Simulation summary

DFT-r2SCAN predicts that Ni substituting for Hf in hafnium(IV) silicate [#141] (net spin moment: 2 μB for charge -2, 1 μB for charge -3) (remark: the carrier changes its orbital on the way; a real capture probably passes through an excited state; from an extrapolated curve; such barriers missed their lab check, and real ones can be far lower) has an E$_b$,n (classical, CC diagram, q = -2 before capture) of 0.16 eV and a ΔE$_b$ for e⁻ capture (Marcus), initial charge state -2 of 0.14 eV.